formula & space group & system & theory & remark & result \\
\hline
gaseous SbCl3(PMe3) & - & name: trichloro(trimethylphosphine)antimony & ωB97M-V without VV10//ωB97X-D3(BJ) & - & μ 5.30 D \\
wurtzite AlN & P63mc & Mg on Al's site next to Ti on Al's site, charge +1, spin 1/2, about Cs symmetry, nucleus: N with 3 Al at 1.91 Å and 1 Mg at 2.21 Å, with the most spin & r2SCAN on HSE06 geometries & in a test radical the isotropic part was over 25% off the all-electron value & a$_{iso}$(¹⁴N) 30.1 MHz; dipolar hyperfine coupling T of ¹⁴N (A∥ = A$_{iso}$ + 2T) 26.0 MHz \\
beta-trisilicon tetranitride & - & hydrogen at an interstitial site next to a vacancy on the nitrogen sublattice, on the N site with 3 Si neighbours at a mean 1.74 Å, net spin 0 μB at charge 0 and 1 μB at charge -1, in a metastable form at charge 0 & hybrid DFT (HSE06) & one charge is never the lowest (negative U); such values missed their lab check & Franck–Condon relaxation energy in charge state 0 after a vertical transition from charge state -1 1.46 eV; Franck–Condon relaxation energy in charge state -1 after a vertical transition from charge state 0 1.41 eV \\
wurtzite gallium mononitride & - & substitutional scandium impurity at the gallium site next to a substitutional cadmium impurity at the gallium site, charge 0, spin 1/2, about Cs symmetry, nucleus: N with 3 Ga at 1.95 Å and 1 Cd at 2.28 Å, with the most spin & hybrid DFT (HSE06) & - & smallest-magnitude principal value of the ¹⁴N hyperfine tensor -6.39 MHz; principal component of A(¹⁴N) with the second-largest magnitude -6.39 MHz; A(¹⁴N) principal value (largest in magnitude) 78.0 MHz; core spin-polarisation contribution to the ¹⁴N Fermi contact term -28.8 MHz \\